Simulation summary

Q: What does r2SCAN shifted to the HSE06 gap give for Y₃Ag₃SnS₈ (space group R3̄m, rhombohedral)?
A: The refractive index at 589 nm (E ⊥ c) is 2.75 and the refractive index for 589 nm light polarised parallel to the c-axis is 2.63.